Calculated properties

crystal	case	method	remark	isotropic ⁶⁹Ga hyperfine coupling [MHz]	principal ⁶⁹Ga hyperfine value (smallest in size) [MHz]	principal ⁶⁹Ga hyperfine value (middle in size) [MHz]	principal ⁶⁹Ga hyperfine value (largest in size) [MHz]
non-crystalline InGaZnO4	Ga atom (neighbours O at 1.83, 1.87, 1.88 and 1.88 Å; nearest metal Ga at 2.92 Å; 4.43 Å from the defect) at an O vacancy (charge +1; the missing O was bonded to 2 In and 1 Zn; nearest metals In at 1.9 Å, In at 1.9 Å, Zn at 2.9 Å, Zn at 3.4 Å and Ga at 3.6 Å)	HSE06 on r2SCAN geometries	not checked against measurements; a learned potential made the glass; this method's Ga and In couplings were 30 to 70% too small in two measured radicals; the isotropic part lacks core polarization; this form is never the stable one in HSE06	20.0	17.3	17.6	25.1
amorphous In-Ga-Zn-O (In:Ga:Zn = 1:2:1)	Ga atom (neighbours O at 1.79, 1.81 and 1.86 Å; nearest metal Ga at 2.78 Å; 1.91 Å from the defect) at an O vacancy (charge +1; the missing O was bonded to 2 Ga and 1 Zn; nearest metals Ga at 1.9 Å, Zn at 1.9 Å, Ga at 1.9 Å, Ga at 3.1 Å and Ga at 3.3 Å)	HSE06 on r2SCAN geometries	not checked against measurements; a learned potential made the glass; the structure isn't a minimum in HSE06; this method's Ga and In couplings were 30 to 70% too small in two measured radicals; the isotropic part lacks core polarization; this form is never the stable one in HSE06	476	440	443	543
amorphous In-Ga-Zn-O (In:Ga:Zn = 1:3:6)	Ga atom (neighbours O at 1.82, 1.83, 1.87 and 1.87 Å; nearest metal Ga at 2.95 Å; 2.91 Å from the defect) at interstitial H (charge 0; as H on metal; nearest metals Zn at 1.8 Å, Zn at 1.8 Å, Ga at 2.9 Å, Ga at 2.9 Å and Zn at 3.2 Å)	r²SCAN	a learned potential made the glass; the structure isn't a minimum in HSE06; this method's Ga and In couplings were 30 to 70% too small in two measured radicals; the isotropic part lacks core polarization; this form is never the stable one in HSE06	-19.8	-19.5	-19.6	-20.2
non-crystalline Ga2O3	Ga atom (neighbours O at 1.89, 1.90, 2.00, 2.01 and 2.06 Å; nearest metal Ga at 2.96 Å; 2.02 Å from the defect) at an O vacancy (charge +1; the missing O was bonded to 3 Ga; nearest metals Ga at 1.7 Å, Ga at 1.9 Å, Ga at 2.0 Å, Ga at 3.1 Å and Ga at 3.4 Å)	r²SCAN	not checked against measurements; a learned potential made the glass; this method's Ga and In couplings were 30 to 70% too small in two measured radicals; the isotropic part lacks core polarization; this form is never the stable one in HSE06	141	133	134	155